Calculated properties

Q: What does r²SCAN give for RbPt3In5Ga (space group Pmmn)?
A: The G is 16 GPa and the modulus of elasticity is 42 GPa.

Task: estimate the r²SCAN result for palladium titanium telluride (PdTi$_{4}$Te$_{8}$) (space group C2/m).
Answer: calculated density 6.47 g/cc, signed distance to the hull of all other phases (positive above) 17 meV per atom, cohesive energy per atom 3.93 eV per atom and D(E$_{F}$) 0.41 per eV per atom

Q: What does r2SCAN+rVV10 give for zinc beryllium sulfide (Zn$_{3}$BeS$_{4}$) (space group Pmn2$_{1}$)?
A: The G is 41 GPa and the modulus of elasticity is 107 GPa.

Q: What does a learned potential, on slabs that it relaxed and DFT didn't give for rubidium lithium niobium telluride (Rb$_{2}$LiNbTe$_{4}$) (space group Fddd)?
A: The mean surface energy γ of the equilibrium morphology (slabs relaxed by ML force field, not by DFT) is 0.21 J m⁻², the relative area of the predominant {hkl} family on the equilibrium crystal shape (ECS), from MLIP-optimized slabs without DFT reoptimization is 42 %, the flatness of the equilibrium crystal shape from slabs relaxed with a machine-learning potential rather than DFT is 1.1, the Wulff shape elongation (MLIP-relaxed slabs, no DFT relaxation) is 1.72 and the ECS sphericity from MLFF-relaxed slabs without DFT relaxation is 0.86.

Task: estimate the r²SCAN result for Na4Mg2Al20O33F2 (space group R-3m).
Answer: incompressibility 130 GPa

Task: estimate the r²SCAN result for the (001) facet of silver gallium telluride (Ag$_{5}$Ga$_{4}$Te$_{9}$) (space group C2) (slab: large).
Answer: energy of adsorption of COOH (r²SCAN meta-GGA) -0.94 eV, energy of adsorption of HCOO (r²SCAN meta-GGA) -0.71 eV and r2SCAN adsorption energy difference (COOH minus HCOO) -0.22 eV

Task: estimate the r²SCAN result for the (013) facet of cerium thorium oxide (Ce$_{2}$ThO$_{6}$) (space group Immm).
Answer: surface energy γ 0.9 J m⁻²

Task: estimate the r2SCAN+D4 result for HfTe4 (space group P21/m).
Answer: incompressibility 21 GPa